Simulation summary

With LDA (VWN), we obtain for FeCuAl in P4/nmm a DOS within ~0.2 eV of EF of 0.491 states/eV per atom, an electron spin polarization in an energy window around EF of -6.54 % and a highest spin magnetic moment among all atomic sites of 1.951 μB.
With PET-MAD-S 1.6 (machine-learned potential), we obtain for InGaBSb3 in Cm a bulk elastic modulus of 57 GPa.
Calculations on Hf2Te in I4/mmm (fixed Ti2Te cell) with r²SCAN yield a phonon-induced electrical resistivity parallel to the basal plane at room temperature of 15.41 micro-ohm cm, an e-ph resistivity at room temperature (I ∥ c) of 11.48 micro-ohm cm, an e-ph coupling constant of 0.374 and a mean free path le of conduction electrons at room temperature of 8.366 nm.
With HSE12, we obtain for Ba2HFCl2 in P-4m2 (fixed Sr2HFCl2 cell) a minimum optical phonon frequency ω_min at the Γ point (imaginary modes negative) of 88.25 1/cm.
With PET-OMat-S (machine-learned potential), we obtain for NaHgSb in P4/nmm a bulk elastic modulus of 23 GPa.
With HSE06, we obtain for Sc5GaN6 in Pmmm a heat of formation of -1.73 eV/atom.
With HSE12, we obtain for Pt2AuAl in P4/mmm (on the lattice of Pt2CuAl) a calculated energy band gap of 0.00 eV.
Calculations on Sn3Si4C3 in R3m with LDA yield a heat of formation of 0.63 eV/atom.